| Compound | System | Method | Remark | Result |
|---|---|---|---|---|
| amorphous In-Ga-Zn oxide (In:Ga:Zn = 2:1:1) | O atom (bonded to 1 In, 1 Ga and 1 Zn; 3.42 Å from the defect) at interstitial H (charge -1; as a hydroxyl; nearest metals Zn at 2.1 Å, Zn at 2.3 Å, Ga at 2.3 Å, In at 2.7 Å and In at 3.0 Å) | HSE06 on r2SCAN geometries | such values missed their lab check; a learned potential made the glass; it may ionize in a larger cell; metals trap two of the electrons, and in HSE06 such forms are almost never as stable as charge +1 | C_Q(¹⁷O) 4.48 MHz |
| a-InGaZnO (In:Ga:Zn = 4:2:3) | O atom (bonded to 3 In and 1 Zn at 1.99 to 2.28 Å), undefected host, quenched structure no. 4 | HSE06 on r2SCAN geometries | such values missed their lab check; a learned potential made the glass | C_Q(¹⁷O) 2.20 MHz |
| amorphous InGaZnO4 (cooled at 3 K/ps) | O atom (bonded to 2 In and 1 Ga at 1.81 to 2.13 Å), defect-free, quenched sample 7 | HSE06 on r2SCAN geometries | such values missed their lab check; a learned potential made the glass | C_Q(¹⁷O) 4.99 MHz |
| amorphous In-Ga-Zn oxide (In:Ga:Zn = 3:2:1) | O atom (bonded to 3 Ga at 1.80 to 1.96 Å), defect-free, quenched sample 2 | r2SCAN | such values missed their lab check; a learned potential made the glass | C_Q(¹⁷O) 4.52 MHz; ηQ 0.58 |
| amorphous In-Ga-Zn oxide (In:Ga:Zn = 1:2:1) | O atom (bonded to 1 In and 2 Ga; 3.16 Å from the defect) at interstitial H (charge +1; as a hydroxyl; nearest metals Zn at 2.3 Å, Ga at 2.5 Å, In at 2.7 Å, Zn at 2.8 Å and Ga at 3.0 Å) | HSE06 on r2SCAN geometries | such values missed their lab check; a learned potential made the glass; includes a lasting rearrangement of the glass | C_Q(¹⁷O) 6.32 MHz |
| amorphous Ga-Zn-O with Ga:Zn = 5:1 | O atom (bonded to 4 Ga; to 3 Ga without the defect; 2.91 Å from the defect) at an O vacancy holding one H (charge -1; as H on metal; the missing O was bonded to 3 Ga; nearest metals Ga at 1.5 Å, Ga at 1.7 Å, Ga at 1.9 Å, Ga at 3.3 Å and Ga at 3.5 Å) | r2SCAN | such values missed their lab check; a learned potential made the glass; metals trap two of the electrons, and in HSE06 such forms are almost never as stable as charge +1 | C_Q(¹⁷O) 3.24 MHz; ηQ 0.56 |
| Ga₂O₃ in the amorphous state | O atom (bonded to 3 Ga at 1.83 to 1.99 Å) (the highest in coupling of 3 such), undefected host, quenched structure no. 2 | HSE06 on r2SCAN geometries | such values missed their lab check; a learned potential made the glass | C_Q(¹⁷O) 7.11 MHz |
| amorphous In-Ga-O with In:Ga = 3:1 | O atom (bonded to 2 In and 1 Ga; to 3 In and 1 Ga without the defect; 3.62 Å from the defect) at interstitial H (charge -1; as H on metal; nearest metals In at 1.8 Å, In at 2.1 Å, In at 3.1 Å, In at 3.5 Å and In at 3.7 Å) | r2SCAN | such values missed their lab check; a learned potential made the glass; usually not the lowest form at this charge | C_Q(¹⁷O) 4.48 MHz; ηQ 0.36 |
| amorphous In-Zn-O with In:Zn = 1:1 | O atom (bonded to 1 In and 2 Zn; to 3 In and 1 Zn without the defect; 1.49 Å from the defect) at interstitial H (charge -1; as a hydroxyl; nearest metals Zn at 2.5 Å, Zn at 2.6 Å, Zn at 2.7 Å, In at 2.8 Å and Zn at 3.0 Å) | r2SCAN | such values missed their lab check; a learned potential made the glass; it may ionize in a larger cell; metals trap two of the electrons, and in HSE06 such forms are almost never as stable as charge +1; includes a lasting rearrangement of the glass | C_Q(¹⁷O) -2.54 MHz; ηQ 0.09 |
| a-InGaZnO (In:Ga:Zn = 1:3:6) | O atom (bonded to 1 Ga and 3 Zn; 2.61 Å from the defect) at interstitial H (charge -1; as H on metal; nearest metals Zn at 1.6 Å, Zn at 1.7 Å, Ga at 2.3 Å, Zn at 2.8 Å and In at 3.1 Å) | LAK on r2SCAN geometries | such values missed their lab check; a learned potential made the glass; usually not the lowest form at this charge | C_Q(¹⁷O) 2.88 MHz |
| a-InGaZnO (In:Ga:Zn = 3:1:2) | O atom (bonded to 3 In and 1 Ga at 2.02 to 2.22 Å), undefected host, quenched structure no. 3 | r2SCAN | such values missed their lab check; a learned potential made the glass | C_Q(¹⁷O) -1.63 MHz; ηQ 0.76 |
| amorphous In-Ga-O with In:Ga = 1:1 | O atom (bonded to 3 In and 1 Ga at 1.85 to 2.49 Å), undefected host, quenched structure no. 3 | r2SCAN with semicore states | such values missed their lab check; a learned potential made the glass | C_Q(¹⁷O) -3.45 MHz |
| a-InGaZnO (In:Ga:Zn = 5:1:6) | O atom (bonded to 1 In, 1 Ga and 2 Zn; 3.28 Å from the defect) at an O vacancy (charge 0; the missing O was bonded to 1 In and 3 Zn; nearest metals In at 1.5 Å, Zn at 1.5 Å, Zn at 2.4 Å, Zn at 2.9 Å and In at 3.5 Å) | HSE06 on r2SCAN geometries | such values missed their lab check; a learned potential made the glass; it may ionize in a larger cell | C_Q(¹⁷O) -3.27 MHz |
| a-InGaZnO (In:Ga:Zn = 1:3:2) | O atom (bonded to 2 Ga and 1 Zn at 1.79 to 2.08 Å), undefected host, quenched structure no. 1 | r2SCAN with semicore states | such values missed their lab check; a learned potential made the glass | C_Q(¹⁷O) 4.79 MHz |
| amorphous Ga-Zn-O with Ga:Zn = 2:1 | O atom (bonded to 2 Ga and 1 Zn at 1.83 to 1.98 Å) (the higher in coupling of 2 such), undefected host, quenched structure no. 2 | r2SCAN | such values missed their lab check; a learned potential made the glass | C_Q(¹⁷O) 5.43 MHz; ηQ 0.68 |
| a-InGaZnO (In:Ga:Zn = 4:1:1) | O atom (bonded to 4 In; 3.05 Å from the defect) at an O vacancy (charge +2; the missing O was bonded to 3 In and 1 Ga; nearest metals In at 2.2 Å, Ga at 2.2 Å, In at 2.4 Å, In at 2.7 Å and Zn at 3.0 Å) | LAK on r2SCAN geometries | such values missed their lab check; a learned potential made the glass; includes a lasting rearrangement of the glass | C_Q(¹⁷O) 3.39 MHz |
| amorphous In-Zn-O with In:Zn = 5:1 | O atom (bonded to 3 In and 1 Zn at 2.05 to 2.19 Å), undefected host, quenched structure no. 2 | r2SCAN | such values missed their lab check; a learned potential made the glass | C_Q(¹⁷O) -1.62 MHz; ηQ 0.84 |
| amorphous In-Zn-O with In:Zn = 2:1 | O atom (bonded to 2 In and 2 Zn at 2.05 to 2.26 Å), undefected host, quenched structure no. 2 | r2SCAN with semicore states | such values missed their lab check; a learned potential made the glass | C_Q(¹⁷O) -2.81 MHz |
| In₂O₃ in the amorphous state | O atom (bonded to 4 In; 3.58 Å from the defect) at interstitial H (charge +1; as a hydroxyl; nearest metals In at 2.9 Å, In at 2.9 Å, In at 2.9 Å, In at 3.1 Å and In at 3.1 Å) | HSE06 on r2SCAN geometries | such values missed their lab check; a learned potential made the glass | C_Q(¹⁷O) -2.16 MHz |
| amorphous In-Zn oxide (In:Zn = 1:3) | O atom (bonded to 4 Zn; 3.45 Å from the defect) at an O vacancy holding one H (charge +1; as H on metal; the missing O was bonded to 4 Zn; nearest metals Zn at 1.7 Å, Zn at 2.0 Å, Zn at 2.4 Å, Zn at 2.6 Å and Zn at 3.4 Å) | r2SCAN | such values missed their lab check; a learned potential made the glass; includes a lasting rearrangement of the glass | C_Q(¹⁷O) -2.03 MHz; ηQ 0.73 |
| amorphous In-Ga-Zn oxide (In:Ga:Zn = 2:1:3) | O atom (bonded to 1 In, 1 Ga and 2 Zn; 2.80 Å from the defect) at interstitial H (charge -1; as H on metal; nearest metals Zn at 1.6 Å, Zn at 1.9 Å, Zn at 2.8 Å, Zn at 3.0 Å and In at 3.1 Å) | HSE06 on r2SCAN geometries | such values missed their lab check; a learned potential made the glass; the structure isn't a minimum in HSE06; usually not the lowest form at this charge; the sign means little, as η is near 1 | C_Q(¹⁷O) -2.81 MHz |
| amorphous Ga-Zn oxide (Ga:Zn = 1:5) | O atom (bonded to 3 Zn at 1.84 to 1.93 Å), defect-free, quenched sample 2 | r2SCAN with semicore states | such values missed their lab check; a learned potential made the glass | C_Q(¹⁷O) 4.45 MHz |
| a-InGaZnO (In:Ga:Zn = 3:1:1) | O atom (bonded to 1 In and 3 Zn; 2.71 Å from the defect) at interstitial H (charge +1; as a hydroxyl; nearest metals Zn at 2.5 Å, In at 2.7 Å, Zn at 2.7 Å, In at 2.8 Å and Zn at 2.8 Å) | LAK on r2SCAN geometries | such values missed their lab check; a learned potential made the glass | C_Q(¹⁷O) 1.97 MHz |